Calculations on HfNb2O7 [Pa-3, No. 205] (under 2 GPa pressure) with GGA-PBEsol (remark: without LO-TO splitting) yield a highest zone-center phonon frequency of 1000 cm⁻¹.
With r2SCAN meta-GGA, we obtain for MgBeO2 [Cm, No. 8] a bulk modulus of 155 GPa.
Calculations on ReRh2 [Cmcm] with GGA-PBEsol yield a bulk modulus of 344 GPa.
With GGA-PBEsol, we obtain for stannite Ag2ZnSiS4 (remark: without LO-TO splitting) a highest zone-center phonon frequency of 501 cm⁻¹.